## aqueous conversion of [Zr(C2H5O2)(OH)(H2O)5]²⁺ (distorted capped octahedral, singlet, ligand bound by 1 alcohol O, protonated at alcohol O) to [Zr(C2H5O2)(OH)(H2O)6]²⁺ (dodecahedral, singlet, ligand bound by 1 alcohol O, protonated at alcohol O), balanced by liquid water; ligand, in any protonation state: ethylene glycol
LC-ωPBE-D3(BJ)/SMD//B3LYP-D4 with no outer waters results
remark: not checked against measurements
standard Gibbs energy difference (products − reactants) at 25 °C: 13.6 kJ mol⁻¹

## aqueous conversion of [SiO(C6H5O)(OH)2]⁻ (tetrahedral, singlet, ligand bound by 1 phenolic O) to [Si(C6H5O)(OH)4]⁻ (trigonal bipyramidal, singlet, ligand bound by 1 phenolic O), balanced by liquid water; ligand, in any protonation state: phenolate
ωB97M-V/SMD//B3LYP-D4 with no outer waters results
remark: not checked against measurements
standard Gibbs energy difference (products − reactants) at 25 °C: 1.5 kJ mol⁻¹

## aqueous conversion of [MoO3(C7H4O3)(H2O)]²⁻ (distorted octahedral, singlet, ligand bound by 1 carboxyl O and 1 phenolic O) to [MoO3(C7H4O3)]²⁻ (trigonal bipyramidal, singlet, ligand bound by 1 carboxyl O and 1 phenolic O), balanced by liquid water; ligand, in any protonation state: salicylate
ωB97M-V/SMD//B3LYP-D4 with no outer waters results
remark: not checked against measurements
standard Gibbs energy difference (products − reactants) at 25 °C: -11.6 kJ mol⁻¹

## the aqueous conversion of [Sn(C2H3O2)(OH)(H2O)] (distorted trigonal pyramidal, singlet, ligand bound by 1 carboxyl O) to [Sn(C2H3O2)(OH)(H2O)] (seesaw, singlet, ligand bound by 2 carboxyl O), ligand, in any protonation state: acetate
LC-ωPBE-D3(BJ)/SMD//B3LYP-D4 with no outer waters results
remark: not checked against measurements
standard Gibbs energy difference (products − reactants) at 25 °C: 0.3 kJ mol⁻¹

## aqueous conversion of [Mn(NO3)2(H2O)4] (pentagonal bipyramidal, sextet, ligand bound by 3 O) to [Mn(NO3)2(H2O)2] (octahedral, sextet, ligand bound by 4 O), balanced by liquid water; ligand, in any protonation state: nitrate
r2SCAN-D4/SMD//B3LYP-D4 with no outer waters results
remark: not checked against measurements
standard Gibbs energy difference (products − reactants) at 25 °C: 11.0 kJ mol⁻¹

## aqueous conversion of [Ba(C4H4O6)(H2O)6] (distorted tricapped trigonal prismatic, singlet, ligand bound by 2 alcohol OH and 1 carboxyl O, protonated at coordinated alcohol O ×2) to [Ba(C4H4O6)(H2O)5] (dodecahedral, singlet, ligand bound by 2 alcohol OH and 1 carboxyl O, protonated at coordinated alcohol O ×2), balanced by liquid water; ligand, in any protonation state: L-tartrate
PBE0-D3(BJ)/SMD//B3LYP-D4 with no outer waters results
remark: not checked against measurements
standard Gibbs energy difference (products − reactants) at 25 °C: -3.9 kJ mol⁻¹

## the aqueous conversion of [Co(C7H3NO4)(H2O)3] (distorted octahedral, quartet, ligand bound by 2 carboxyl O and 1 ring N) to [Co(C7H3NO4)(H2O)4] (octahedral, quartet, ligand bound by 1 carboxyl O and 1 ring N), balanced by liquid water; ligand, in any protonation state: dipicolinate
LC-ωPBE-D3(BJ)/SMD//B3LYP-D4 with no outer waters results
remark: not checked against measurements
standard Gibbs energy difference (products − reactants) at 25 °C: 23.0 kJ mol⁻¹

## aqueous conversion of [Al(C9H6NO)(H2O)4]²⁺ (octahedral, singlet, ligand bound by 1 phenolic O and 1 ring N) to [Al(C9H7NO)(OH)(H2O)4]²⁺ (octahedral, singlet, ligand bound by 1 phenolic O, protonated at ring N), balanced by liquid water; ligand, in any protonation state: 8-hydroxyquinolinate
r2SCAN-D4/SMD//B3LYP-D4 with no outer waters results
remark: not checked against measurements
standard Gibbs energy difference (products − reactants) at 25 °C: 2.5 kJ mol⁻¹